| Crystal | Symmetry | System | Theory | IP [eV] |
|---|---|---|---|---|
| Zn4OS3 | P-43m, #215 | (100) face, terminated by a half layer of Zn over OS, from the bulk band edges | DFT-HSE06 | 6.0 |
| LiScS2 | R-3m | (10-11) surface, ending in half a plane of Li over S, from the bulk band edges | DFT-r2SCAN | 5.7 |
| Hg2BeTe3 | Cmc21, #36 | (010) face, terminated by Te over Be, from the bulk band edges | r²SCAN+rVV10 | 5.2 |
| Ag2CdGeS4 | I-42m, #121 | (001) face, terminated by a half layer of Ag over 2 S, from the bulk band edges | DFT-r2SCAN | 5.3 |
| K5AuP2 | P63/mmc | (0001) surface, ending in K over P, from the bulk band edges | r²SCAN+rVV10 | 1.9 |
| Sr3Sn2O7 | Cmcm, #63 | (001) face, terminated by a half layer of O over Sr3Sn2O3, from the bulk band edges | DFT-HSE06 | 7.4 |
| Sr3V2O8 (strontium orthovanadate) | R-3m, #166 | (01-15) face, terminated by O over 2 O, from the bulk band edges | DFT-HSE06 | 7.5 |
| Ba3SrNb2O9 | P-3m1, #164 | (01-11) face, terminated by a half layer of BaO over Ba, from the bulk band edges | DFT-r2SCAN | 3.9 |
| RuSbAs | Pmn21, #31 | (011) face, terminated by a half layer of Sb over As, from the bulk band edges | DFT-r2SCAN | 5.1 |
| BaF4 | P21/m, #11 | (101) face, terminated by 0.5 F (out of 2 F) over 1.5 F (out of 2 F) and Ba, from the bulk band edges | DFT-r2SCAN | 8.3 |
| Sr5(PO4)3F | P63/m | (10-10) surface, ending in SrO2 over Sr2O, from the bulk band edges | DFT-HSE06 | 6.9 |
| Ca2CuFeO3S | P4/nmm, #129 | (100) face, terminated by Ca2CuFeO3S over Ca2CuFeO3S, from the bulk band edges | DFT-HSE06 | 4.3 |
| cubic perovskite lanthanum chromite | - | (210) face, terminated by a half layer of LaO over CrO2, from the bulk band edges | r²SCAN+U | 3.5 |
| CaMoO4 (calcium molybdate) | I41/amd, #141 | (100) face, terminated by O over CaMoO2, from the bulk band edges | DFT-r2SCAN | 8.2 |
| monoclinic lithium metatitanate | - | (13-3) face, terminated by Li2TiO3 over Li2TiO3, from the bulk band edges | DFT-HSE06 | 7.1 |
| C12H24Br2FeN24O6 | P-1, #2 | (1-10) face, terminated by H (out of 3 H) over BrO, 2 H (out of 3 H) and H, from the bulk band edges | DFT-HSE06 | 5.9 |
| Cs2KVF6 | R-3m | (01-12) surface, ending in half a plane of Cs over F, from the bulk band edges | DFT-HSE06 | 4.3 |
| Mg4ZnO5 | C2/m, #12 | (201) face, terminated by a half layer of Zn over O, from the bulk band edges | DFT-HSE06 | 6.0 |
| Zn3(BO3)2 (zinc orthoborate) | P-1, #2 | (110) face, terminated by ZnO over ZnO2, from the bulk band edges | DFT-HSE06 | 8.0 |
| LiBiF4 | I41/a, #88 | (001) face, terminated by 2 F over LiBi, from the bulk band edges | DFT-HSE06 | 9.0 |
| WSi2O6 | C2/c, #15 | (100) face, terminated by O over W, from the bulk band edges | DFT-HSE06 | 5.4 |
| Rb8ZrMo6O24 | C2/m, #12 | (11-1) face, terminated by a half layer of O over O, from the bulk band edges | DFT-r2SCAN | 6.2 |
| SnSe2 (tin diselenide) | R-3m, #166 | (10-17) face, terminated by Se over Sn, from the bulk band edges | DFT-HSE06 | 6.4 |
| LiCaUF8 | I-4, #82 | (112) face, terminated by F over F and F, from the bulk band edges | DFT-HSE06 | 9.5 |
| AlZrSbO6 | P42nm, #102 | (111) face, terminated by O over Sb, from the bulk band edges | DFT-r2SCAN | 7.1 |
| La2MoN4 | P21/c, #14 | (001) face, terminated by LaN over N, from the bulk band edges | DFT-HSE06 | 3.9 |
| Rb3NaTiO4 | P21/c, #14 | (001) face, terminated by Rb over O, Rb and RbNa, from the bulk band edges | DFT-r2SCAN | 3.6 |
| MgNi2O4 | I41/a | (001) surface, ending in Mg over 2 O, from the bulk band edges | DFT-HSE06 | 5.6 |
| pyrochlore yttrium dititanate | - | (100) face, terminated by a half layer of Y2Ti2 over O, from the bulk band edges | DFT-r2SCAN | 6.7 |
| VS (vanadium monosulfide) | Cmcm, #63 | (100) face, terminated by S over V, from the bulk band edges | DFT-r2SCAN | 4.9 |
| Cu3GaAl2Se6 | C2, #5 | (001) face, terminated by CuGaSe2 over CuAlSe2 and CuGaSe2, from the bulk band edges | DFT-HSE06 | 5.8 |
| CaP4 | P21/c | (001) surface, ending in half a plane of P over P and P, from the bulk band edges | DFT-r2SCAN | 5.3 |